According to r²SCAN, a Ga atom (bonded to 4 O at 1.80 to 1.89 Å) in non-crystalline InGaZnO4 formed by cooling at 3 kelvin per picosecond (defect-free, quenched sample 5) (remark: such values missed their lab check; a learned potential made the glass) has a ⁷¹Ga quadrupolar coupling constant C_Q of 16.3 MHz and an EFG tensor asymmetry of 0.72.